a-InGaZnO4 (low density, 5.24 g/cc), Ga atom (with a share of the trapped electrons; neighbours O at 1.86, 1.89 and 1.90 Å; nearest metal In at 2.64 Å; 4.2 Å from the defect) at interstitial H (charge -1; as a hydroxyl; nearest metals Zn at 2.5 Å, Ga at 2.5 Å, In at 2.6 Å, In at 2.7 Å and Zn at 3.0 Å) | r2SCAN meta-GGA (remark: such values missed their lab check; a learned potential made the glass; metals trap two of the electrons, and in HSE06 such forms are almost never as stable as charge +1; includes a lasting rearrangement of the glass) | C_Q(⁷¹Ga): 14.2 MHz | EFG asymmetry parameter η: 0.74
NiSi2 ALD (thermal, substrate: Si-terminated NiSi2(111), pulse 1: Ni(N,N'-dimethylacetamidinate)2, pulse 2: SiH4), doses: 10 Pa for 2 s then 100 Pa for 10 s, with 5 s purges, Me-amd: N,N'-dimethylacetamidinate | a mean-field microkinetic model on optB88-vdW//rev-vdW-DF2 (worse than guessing on published processes) (remark: this model missed its lab check; growth from the precursor alone may be false; the precursor already loosens a ligand as it lands; the model has no sink for the precursor's carbon, so any that stays limits growth; saturation is unsure, as dense layers rebuild the surface; self-limited growth, off the film's composition, with solid C favoured) | net Ni atom uptake per ALD cycle at 300 °C: 2.5 atoms/nm² | net Si atom uptake per ALD cycle at 300 °C: 1.1 atoms/nm²
amorphous oxide with a metal composition of In:Ga:Zn = 3:1:1, O atom (bonded to 2 In and 1 Ga; to 3 In and 1 Ga without the defect; 3.34 Å from the defect) at an O vacancy (charge +2; the missing O was bonded to 2 In and 1 Ga; nearest metals Ga at 1.9 Å, In at 2.2 Å, In at 2.2 Å, In at 3.4 Å and In at 3.8 Å) | HSE06 on r2SCAN geometries (remark: such values missed their lab check; a learned potential made the glass; includes a lasting rearrangement of the glass) | oxygen-17 quadrupolar coupling C_Q: -2.56 MHz
the reaction Al(CH3)Cl2* → AlCl2* + CH3* on Al/Sc-terminated Al3Sc(111) | RPBE//rev-vdW-DF2 | barrier height from the adsorbed reactant to the transition state: 0.82 eV | transition-state energy relative to the gas-phase reactant: 0.04 eV
atomic Cl on I-precovered Mo(110) (6.2 I/nm²), lateral cell area: 1.12 nm² | rev-vdW-DF2 | smallest bond length between Cl of the adsorbate and Mo of the surface: 2.45 angstrom
Si [Fd-3m], ordered alloy with Ge on 1 of 2 Si sites, neutral SiGe cell of symmetry F-43m, in shear on (111) along [11-2], other stresses relaxed | RPBE | shear stress based on instantaneous area at a shear strain γ of 1.4%: 0.66 GPa | shear stress based on instantaneous area at a shear strain γ of 3.5%: 1.60 GPa | shear stress based on instantaneous area at a shear strain γ of 7%: 3.03 GPa | shear stress based on instantaneous area at a shear strain γ of 10.5%: 4.25 GPa | shear stress based on instantaneous area at a shear strain γ of 14%: 5.17 GPa | shear stress based on instantaneous area at a shear strain γ of 17.5%: 5.82 GPa
gas-phase dissociative ionization e⁻ + PdCp(NH2) → Pd(NH2) + Cp⁺ + 2 e⁻ | ωB97M-V//ωB97X-D3(BJ) (remark: not checked against measurements) | 0 K thermochemical threshold energy: 10.42 eV
anatase (TiO2), titanium vacancy, charge -1, spin 1/2, about Cs symmetry, nucleus: O with 1 O at 1.31 Å and 1 Ti at 2.04 Å, part of the defect and with the most spin | r2SCAN on HSE06 geometries (remark: this charge is never the stable one; the state is in doubt; in a test radical the isotropic part was over 25% off the all-electron value) | ¹⁷O A_iso: -68.0 MHz | b(¹⁷O) in A∥ = a + 2b: -96.5 MHz
gaseous CH3C(O)CHCCF3 | ωB97M-V//ωB97X-D3(BJ) (remark: not checked against measurements) | adiabatic electron affinity (AEA): 2.72 eV
low-cristobalite SiO2(101) surface with 4.9 F per 100 Å², etch step (*O)SiF3 + HF(g) + HF(g) → *OH + HF(g) + SiF4(g) (HF breaking the last Si-O back bond, with a second HF as the proton's relay; once the site has reacted with 2 HF), 1.63 nm² slab model | r2SCAN+rVV10 (remark: not checked against measurements) | reaction energy from separated reactants to separated products: -0.08 eV | reaction energy from separated reactants to separated products at the most favorable site found: -0.18 eV | final-state energy relative to the separated reactants (products still adsorbed): -0.84 eV | ΔE_des for removal of both gas-phase products: 0.76 eV
SrRuO3/t-BaTiO3 (P4mm)/SrRuO3 (001) junction with RuO2-terminated electrodes at zero bias (short circuit), 17 cation planes thick, ending in BaO, cubic perovskite SrRuO3 strained to fit the film, abrupt single-domain model, with Sr in place of all the outermost cations at its top interface, polarized away from the top interface, planes counted from the interface that the polarization points away from | r2SCAN+rVV10 (remark: not checked against measurements) | DOS at the Fermi level in cation layer 1: 0.034 per eV per cation | DOS at the Fermi level in cation layer 2: 0.038 per eV per cation | DOS at the Fermi level in cation layer 3: 0.0013 per eV per cation | DOS at the Fermi level in cation layer 4: 0.0017 per eV per cation | DOS at the Fermi level in cation layer 5: 3.2e-05 per eV per cation | DOS at the Fermi level in cation layer 6: 9.4e-05 per eV per cation
rutile TiO2 with 2 Ti replaced by Nd and 1 oxygen vacancy in a supercell of 16 formula units, energetically preferred among sampled configurations, mechanically free, P1 structure | DFT (PBEsol) (remark: not checked against measurements; the rutile cell is partly reconstructed; the rutile cell can't hold a distortion that may lower it) | ω_min of the optical phonons at Γ (47-atom cell, nonanalytic term excluded): 50 cm-1 | maximum zone-center optical frequency ω_max for the 47-atom cell excluding LO-TO splitting: 834 cm-1
H atom transfer from adsorbed CH2CHCHC to the Al-terminated θ-CuAl2(001) surface, leaving CHCHCHC* | rev-vdW-DF2 (remark: not checked against measurements) | ΔE_r (each adsorbed species calculated separately): 0.67 eV
gas-phase reaction TiCl4 + SiH4 → TiHCl3 + SiH3Cl | transition-state theory on r2SCAN-D4//PBE0-D3(BJ) (remark: not checked against measurements) | log10 of the reaction frequency per molecule (s⁻¹) in 100 Pa of co-reactant at 200 °C: -9.7 | log10 of the reaction frequency per molecule (s⁻¹) in 100 Pa of co-reactant at 300 °C: -7.3 | log10 of the reaction frequency per molecule (s⁻¹) in 100 Pa of co-reactant at 400 °C: -5.6
a 2-atom Cu cluster on Cu(100), lowest form found, unreacted with the surface | RPBE (remark: the same calculation in r2SCAN+rVV10 missed its lab check) | energy per atom to break the cluster up completely into isolated adatoms on the surface: 0.15 eV | energy to remove one atom from the cluster as an isolated adatom: 0.29 eV | formation energy per atom relative to the bulk metal: 0.40 eV | per-atom atomisation energy of the adsorbed cluster into gas-phase atoms, leaving the clean slab: 2.64 eV
interstitial hydrogen near the interface between amorphous ZrO2 and the underlying amorphous Al2O3, distance to interface 2 = 5.8 Å, in a-ZrO2, CN(O) = 1 at q = +1, CN(Zr) = 2 at q = -1 | HSE06 hybrid DFT (remark: one site in one model; this method missed its lab check; includes rebonding) | configuration coordinate displacement ΔQ for the +1/-1 transition: 13.1 amu^½ Å